DFT results

Ga2Al3P3As2 [R3m], -0.5% biaxial strain parallel to (0001); DFT (r2SCAN) (remark: without LO-TO splitting); highest optical phonon frequency at Γ 457 cm-1
CoIn4 [Pm-3m]; DFT (PBEsol); mean density of states in a window of roughly ±0.2 eV centred on EF 0.451 states/eV per atom; Hill-averaged shear modulus GH 23.31 GPa; Young's modulus (Voigt–Reuss–Hill average) 62.41 GPa; elastic stiffness coefficient c11 152.2 GPa; elastic stiffness coefficient c12 20.74 GPa; elastic stiffness coefficient c44 9.59 GPa
Co3NiSi8 [Pm-3m], (110)-plane biaxial strain: +4.5%, cell clamped out of plane; hybrid DFT (HSE06); theoretical bandgap 0.00 eV
magnesium peroxide [Pa-3], uniaxially strained by +3% along [001], zero transverse strain; WC (remark: without LO-TO splitting); highest optical phonon frequency at Γ 878 cm-1